DFT results

crystal  space group  functional  remark  result  lab value
orthorhombic NbScO4  Pnc2, #30  r2SCAN meta-GGA  -  high-frequency dielectric constant 5.00; ε_0 − ε_∞ 20.2; refraction index 2.24; birefringence magnitude 0.120; R (below E_g) 0.146; electronic contribution to the polarizability 9.56 Å³ per formula unit  -
orthorhombic OsLa3O7  Cmcm, #63  r²SCAN and HSE06  -  high-frequency dielectric constant 4.88; ε_0 − ε_∞ 31.1; refraction index 2.21; birefringence magnitude 0.105; R (below E_g) 0.142; electronic contribution to the polarizability 21.6 Å³ per formula unit  -
orthorhombic ZrPbO3  -  r2SCAN meta-GGA  -  high-frequency dielectric constant 5.65; ε_0 − ε_∞ 94.1; refraction index 2.38; birefringence magnitude 0.055; R (below E_g) 0.166; electronic contribution to the polarizability 10.4 Å³ per formula unit  electronic permittivity = 4.8, refractive index = 2.2 (at 589 nm, greatest principal value)
Bi3O4Br  Pnna  r2SCAN meta-GGA  -  high-frequency dielectric constant 5.19; ε_0 − ε_∞ 17.9; refraction index 2.28; birefringence magnitude 0.055; R (below E_g) 0.152; electronic contribution to the polarizability 22.1 Å³ per formula unit  -
trigonal Al2ScF9  P-3m1, #164  r2SCAN meta-GGA  -  high-frequency dielectric constant 1.96; ε_0 − ε_∞ 3.52; refraction index 1.40; birefringence magnitude 0.005; R (below E_g) 0.028; electronic contribution to the polarizability 9.06 Å³ per formula unit  -
Nd2O2Te  I4/mmm  HSE06 hybrid DFT  -  high-frequency dielectric constant 6.06; refraction index 2.46; birefringence magnitude 0.252; R (below E_g) 0.178; electronic contribution to the polarizability 16.0 Å³ per formula unit  -
K3NdV2O8  P21/m  r2SCAN meta-GGA  has imaginary modes  high-frequency dielectric constant 3.22; refraction index 1.79; birefringence magnitude 0.077; R (below E_g) 0.081; electronic contribution to the polarizability 22.4 Å³ per formula unit; highest polar longitudinal optical phonon frequency 940 cm⁻¹  -
tetragonal RuAg3O4  P4_122, #91  HSE06 hybrid DFT  -  high-frequency dielectric constant 8.04; refraction index 2.84; birefringence magnitude 0.008; R (below E_g) 0.229; electronic contribution to the polarizability 17.9 Å³ per formula unit  -
monoclinic Na3FeCO7P  P2_1/m, #11  HSE06 hybrid DFT  -  high-frequency dielectric constant 2.48; refraction index 1.57; birefringence magnitude 0.053; R (below E_g) 0.050; electronic contribution to the polarizability 11.9 Å³ per formula unit  -
orthorhombic NiCuF4  Cmmm, #65  HSE06 hybrid DFT  -  high-frequency dielectric constant 2.51; refraction index 1.58; birefringence magnitude 0.026; R (below E_g) 0.051; electronic contribution to the polarizability 5.32 Å³ per formula unit  -
InSn(BF4)F2  C2  r²SCAN and r²SCAN+rVV10  has imaginary modes  high-frequency dielectric constant 2.53; refraction index 1.59; birefringence magnitude 0.060; R (below E_g) 0.052; electronic contribution to the polarizability 14.0 Å³ per formula unit; highest polar longitudinal optical phonon frequency 1128 cm⁻¹  -
monoclinic Sr6Te5Se  C2/m, #12  HSE06 hybrid DFT  -  high-frequency dielectric constant 5.24; refraction index 2.29; birefringence magnitude 0.001; R (below E_g) 0.153; electronic contribution to the polarizability 60.2 Å³ per formula unit  -
Ba2BiTaS6  C2/m  HSE06 hybrid DFT  -  high-frequency dielectric constant 9.59; refraction index 3.10; birefringence magnitude 0.075; R (below E_g) 0.262; electronic contribution to the polarizability 45.8 Å³ per formula unit  -
AuIrS2  P63/mmc  HSE06 hybrid DFT  -  high-frequency dielectric constant 9.22; refraction index 3.04; birefringence magnitude 0.067; R (below E_g) 0.255; electronic contribution to the polarizability 13.4 Å³ per formula unit  -
rhombohedral SnMgY2O6  R3, #146  r2SCAN meta-GGA  -  high-frequency dielectric constant 3.80; ε_0 − ε_∞ 9.26; refraction index 1.95; birefringence magnitude 0.049; R (below E_g) 0.104; electronic contribution to the polarizability 14.4 Å³ per formula unit  -
LiVP2O7  P21  HSE06 hybrid DFT  -  high-frequency dielectric constant 2.78; refraction index 1.67; birefringence magnitude 0.062; R (below E_g) 0.062; electronic contribution to the polarizability 11.5 Å³ per formula unit  -
tetragonal WLuO4  I4_1/a, #88  r²SCAN+U and HSE06  has imaginary modes  high-frequency dielectric constant 4.55; refraction index 2.13; birefringence magnitude 0.014; R (below E_g) 0.131; electronic contribution to the polarizability 9.30 Å³ per formula unit; highest polar longitudinal optical phonon frequency 819 cm⁻¹  -
RbSn2Cl5  I4/mcm  HSE06 hybrid DFT  -  high-frequency dielectric constant 3.82; refraction index 1.95; birefringence magnitude 0.240; R (below E_g) 0.104; electronic contribution to the polarizability 25.9 Å³ per formula unit  -
triclinic V3BaO8  P-1, #2  HSE06 hybrid DFT  -  high-frequency dielectric constant 4.47; refraction index 2.12; birefringence magnitude 0.175; R (below E_g) 0.128; electronic contribution to the polarizability 20.5 Å³ per formula unit  -
rhombohedral Ba3As2O8  R-3m, #166  HSE06 hybrid DFT  -  high-frequency dielectric constant 3.18; refraction index 1.78; birefringence magnitude 0.018; R (below E_g) 0.079; electronic contribution to the polarizability 20.6 Å³ per formula unit  -
InPSe3S  P1  r²SCAN and r²SCAN+rVV10  -  high-frequency dielectric constant 6.32; ε_0 − ε_∞ 3.32; refraction index 2.51; birefringence magnitude 0.123; R (below E_g) 0.185; electronic contribution to the polarizability 24.6 Å³ per formula unit  -
tetragonal CuAg3S2  I4_1/a, #88  HSE06 hybrid DFT  -  high-frequency dielectric constant 7.65; refraction index 2.77; birefringence magnitude 0.030; R (below E_g) 0.220; electronic contribution to the polarizability 19.0 Å³ per formula unit  -
rhombohedral CaBa2B6O12  R-3c, #167  r2SCAN meta-GGA  -  high-frequency dielectric constant 2.74; ε_0 − ε_∞ 4.26; refraction index 1.66; birefringence magnitude 0.117; R (below E_g) 0.061; electronic contribution to the polarizability 23.0 Å³ per formula unit  -
tetragonal Ca4AsNSe  I4mm, #107  r2SCAN meta-GGA  -  high-frequency dielectric constant 6.47; ε_0 − ε_∞ 16.2; refraction index 2.54; birefringence magnitude 0.094; R (below E_g) 0.190; electronic contribution to the polarizability 25.1 Å³ per formula unit  -
triclinic V2Si4O11  P-1, #2  r²SCAN+U and HSE06  -  high-frequency dielectric constant 3.04; ε_0 − ε_∞ 4.50; refraction index 1.74; birefringence magnitude 0.116; R (below E_g) 0.074; electronic contribution to the polarizability 19.0 Å³ per formula unit  -
rhombohedral KNbO3  R3m  r2SCAN meta-GGA  -  high-frequency dielectric constant 4.87; ε_0 − ε_∞ 28.8; refraction index 2.21; birefringence magnitude 0.098; R (below E_g) 0.142; electronic contribution to the polarizability 8.75 Å³ per formula unit  KNbO3 (Amm2): electronic permittivity = 4.69, refractive index = 2.2 (single crystal, at 633 nm), size of the birefringence = 0.1478 (single crystal)
trigonal Sr2BaAs2  P-3m1, #164  r²SCAN and r²SCAN+rVV10  -  high-frequency dielectric constant 6.53; ε_0 − ε_∞ 7.79; refraction index 2.56; birefringence magnitude 0.069; R (below E_g) 0.191; electronic contribution to the polarizability 27.7 Å³ per formula unit  -
Ca2Ag3AsO6  C2/m  r2SCAN meta-GGA  -  high-frequency dielectric constant 4.87; ε_0 − ε_∞ 3.77; refraction index 2.21; birefringence magnitude 0.014; R (below E_g) 0.142; electronic contribution to the polarizability 23.3 Å³ per formula unit  -
tetragonal CdHgS2  P-4m2, #115  r²SCAN and r²SCAN+rVV10  -  high-frequency dielectric constant 7.36; ε_0 − ε_∞ 7.60; refraction index 2.71; birefringence magnitude 0.033; R (below E_g) 0.213; electronic contribution to the polarizability 16.4 Å³ per formula unit  -
GaSe2  P-1  HSE06 hybrid DFT  -  high-frequency dielectric constant 5.93; refraction index 2.44; birefringence magnitude 0.430; R (below E_g) 0.175; electronic contribution to the polarizability 11.9 Å³ per formula unit  -
tetragonal ReK3ClF6  P4/mbm, #127  HSE06 hybrid DFT  -  high-frequency dielectric constant 2.15; refraction index 1.47; birefringence magnitude 0.022; R (below E_g) 0.036; electronic contribution to the polarizability 13.3 Å³ per formula unit  -
monoclinic NbEuBa2O6  C2/c, #15  HSE06 hybrid DFT  -  high-frequency dielectric constant 4.31; refraction index 2.08; birefringence magnitude 0.013; R (below E_g) 0.122; electronic contribution to the polarizability 19.4 Å³ per formula unit  -